Simulation summary

Task: estimate the optB88-vdW result for α-germanium(II) sulfide (remark: doubtful: it includes the strain energy of another functional's geometry).
Answer: E_f -0.45 eV per atom
As measured, GeS (Pnma) has a formation enthalpy of -69 kJ/mol (298 K).

Task: estimate the DFT (PBE) result for the point defect Zn_Cd in cadmium(II) sulfide (P3̄m1, #164) (1 out of 18).
Answer: substitution energy 0.20 eV